Calculated properties

PBEsol on HSE06 bands + spin-orbit coupling predicts that S1 Se1 W1 (P-3m1, no. 164) has a hole mobility at 300 K (in the basal plane) of 402.2 cm²/(V s) and a hole mobility at 300 K (in the strained plane, on average) of 402.2 cm²/(V s). PBEsol on HSE06 bands + spin-orbit coupling gives Be1 C1 N2 (I-4m2, no. 119) a hole mobility at 300 K (in the basal plane) of 63.26 cm²/(V s), a hole mobility at 300 K (along c) of 236.6 cm²/(V s), a hole mobility at 300 K (in the strained plane, on average) of 63.26 cm²/(V s) and a hole mobility at 300 K (normal to the strained plane) of 236.6 cm²/(V s). PBEsol on HSE06 bands + spin-orbit coupling predicts that Al2 In1 N3 (I-4m2, no. 119) has a hole mobility at 300 K (in the basal plane) of 22.98 cm²/(V s), a hole mobility at 300 K (along c) of 19.72 cm²/(V s), a hole mobility at 300 K (in the strained plane, on average) of 22.98 cm²/(V s) and a hole mobility at 300 K (normal to the strained plane) of 19.72 cm²/(V s). PBEsol on HSE06 bands + spin-orbit coupling predicts that Hf2 N2 S1 (P-3m1, no. 164) has a hole mobility at 300 K (in the basal plane) of 142.8 cm²/(V s), a hole mobility at 300 K (along c) of 206.8 cm²/(V s), a hole mobility at 300 K (along the stress) of 206.8 cm²/(V s) and a hole mobility at 300 K (across the stress, on average) of 142.8 cm²/(V s).